Computed values

PET-MAD-S 1.6 (machine-learned potential) gives SrHgSn2 (space group Cmcm) a volume per atom of 30 Å3/atom.